crystal; system; theory; remark; ΔE_rem (minimum over sites found, any ligands supplied by the surface) [eV]
slab of GaN(0001) passivated with NH2 on ¾ of its uppermost Ga atoms and NH3 on the remaining ¼, at an added HF coverage of 5.7 per nm²; removal of one surface atom as GaF3(g), 1.05 nm² cell; HSE06//r²SCAN+rVV10; "not checked against measurements; an upper bound; the polar slab has an unscreened field"; 4.92